Calculated properties

crystal; symmetry; theory; bulk modulus in the Reuss approximation at 300 K calculated with the PBEsol functional [GPa]
Y2Al2Sn3; C2/m; PBEsol, Reuss's bound at 300 K; 60.3
Er1 Pm3; P6₃/mmc; PBEsol, Reuss's bound at 300 K; 37.6
Sc5 Si2 Te2; Cmce; PBEsol, Reuss's bound at 300 K; 78.0
B2 Co2 Sc1; I4/mmm; PBEsol, Reuss's bound at 300 K; 194.0